Computed values

formula  space group  case  method  remark  WF [eV]
Pt3AgCu8  C2/m  (001) surface, 12.8 Å film  r2SCAN  doubtful: the cells may differ in a second way, such as a distortion that only some of them made, so their differences needn't come from the stated change  4.83
BV (001) surface  Pnma  thickness t = 4.3 Å  HSE06  -  4.24
AgAl₃ (010) surface  Pmmn  thickness t = 8.0 Å  r2SCAN  -  4.43
GePd₂Sc₂ (110) surface  C2/c  thickness t = 9.5 Å  SG4  -  2.97
GaSi₂Y₂ (100) surface  Immm  thickness t = 6.0 Å  HSE06  -  3.46
Ba₂MgSn₆ (11-20) surface  P-3m1  thickness t = 6.9 Å  vdW-DF  -  3.51
Co₂Fe₃Pd (110) surface  P4/mmm  thickness t = 5.8 Å  HSE06  -  4.74
Mg₄Pt₅Ti (110) surface  P4/mmm  thickness t = 6.2 Å  r2SCAN+SOC  -  4.22
SiP  -  As substituting for Si in a sheet, 1 in 32  r2SCAN  -  4.54
GeRh₂ (100) surface  Pnma  thickness t = 10.8 Å  r2SCAN  -  4.56
CLa₃Sb (10-10) surface  P6₃/mmc  thickness t = 6.0 Å  PBEsol  -  2.92
C₂GaInV₄ (11-20) surface  P-6m2  thickness t = 4.4 Å  HSEsol  -  4.28